gas-phase proton-transfer reaction Pt(CH2CHCH2)2 + HBr → Pt(CH2CHCH2)Br + CH3CHCH2
functional: transition-state theory with Eckart tunneling on ωB97M-V//ωB97X-D3(BJ)
remark: this method missed its lab check on rates
log10 of the bimolecular rate constant in cm³/(molecule·s) at 100 °C (high-pressure limit): -21.1
log10 of the bimolecular rate constant in cm³/(molecule·s) at 200 °C (high-pressure limit): -19.4
log10 of the bimolecular rate constant in cm³/(molecule·s) at 300 °C (high-pressure limit): -18.3
log10 of the bimolecular rate constant in cm³/(molecule·s) at 400 °C (high-pressure limit): -17.5

gas-phase oxidative addition Ru(C2H5)Cp(CO) + HBr → RuH(C2H5)CpBr(CO)
functional: transition-state theory with Eckart tunneling on PBE0-D3(BJ)//ωB97X-D3(BJ)
remark: the same calculation in ωB97M-V missed its lab check on rates; may be far slower at low pressure
log10 of the bimolecular rate constant in cm³/(molecule·s) at 100 °C (high-pressure limit): -16.5
log10 of the bimolecular rate constant in cm³/(molecule·s) at 200 °C (high-pressure limit): -15.7
log10 of the bimolecular rate constant in cm³/(molecule·s) at 300 °C (high-pressure limit): -15.1
log10 of the bimolecular rate constant in cm³/(molecule·s) at 400 °C (high-pressure limit): -14.7